Calculated properties

DFT-PBEsol predicts that a neutral platinum vacancy defect (Vac_Pt) (next to 4 Al and 4 Cu) in Pt4Cu3Al3 in P3m1 (30-atom simulation cell) has a density of states N(E) averaged over approximately EF ± 0.4 eV of 0.373 states/eV per atom.
DFT-HSE06 gives a neutral carbon interstitial (C_i) in V3C in Pmmn (32-atom simulation cell) a density of states N(E) averaged over approximately EF ± 0.4 eV of 0.379 states/eV per atom.